DFT results

SrCO3 (strontium carbonate) (No. 40) by mBJ → computed band gap 6.92 eV
ZnCu2 (No. 227) by HSE → computed band gap 0.00 eV